Calculated properties

[r²SCAN+rVV10 on rescaled r²SCAN geometries] NiSi (Pnma), I interstitial migration, at rest I takes a site of Si and pushes that atom out (remark: not checked against measurements; the lowest interstitial has a host atom off its site, which may take a high barrier to reach; the small cell strains the interstitial, raising its energy; the small cell strains the saddle, raising its energy): migration barrier for diffusion in three dimensions (without zero-point energy) = 2.47 eV, migration barrier for diffusion in three dimensions (with zero-point energy from r2SCAN) = 2.45 eV
[r2SCAN] HfB2 (P6/mmm), C interstitial migration (remark: not checked against measurements): migration barrier for diffusion in three dimensions (without zero-point energy) = 2.21 eV, migration barrier for diffusion in three dimensions (with zero-point energy) = 2.16 eV
[r²SCAN+rVV10 on rescaled r²SCAN geometries] TiAl3 (I4/mmm), I interstitial migration, at rest I takes a site of Al and pushes that atom out (remark: not checked against measurements; the lowest interstitial has a host atom off its site, which may take a high barrier to reach; a lower, broken-up form of the interstitial isn't counted; the small cell strains the saddle, raising its energy; a lower path may have been missed; reaching this path from the most stable site may cost more): migration barrier for diffusion in three dimensions (without zero-point energy) = 2.41 eV, migration barrier for diffusion in three dimensions (with zero-point energy from r2SCAN) = 2.40 eV